Computed values

formula & space group & case & theory & result \\
\hline
monoclinic Zr4CN3 & P2/m, monoclinic & Se incorporated on the N sublattice (SeN) (site 1 of 3), 1 in 12 & r2SCAN & density of electronic states g(E) within roughly 0.4 eV on either side of the Fermi level 0.243 states/eV per atom \\
Sc4Ir7Si6 & Im-3m & neutral N interstitial, 34-atom cell & PBEsol & density of electronic states g(E) within roughly 0.4 eV on either side of the Fermi level 0.388 states/eV per atom \\
hcp cobalt & - & Pd on a lattice site (PdCo), 1 in 36 & r2SCAN & density of electronic states g(E) within roughly 0.4 eV on either side of the Fermi level 0.803 states/eV per atom; spin polarization near the Fermi level -66.79 %; net spin magnetic moment per cell 59.94 Bohr magnetons; maximum local spin moment 1.872 Bohr magnetons \\
rhombohedral Ni4GeSi3 & R3, rhombohedral & Fe incorporated on the Ni sublattice (FeNi) (next to 1 Ge, 6 Ni and 6 Si), 25% Fe & r2SCAN & density of electronic states g(E) within roughly 0.4 eV on either side of the Fermi level 0.354 states/eV per atom \\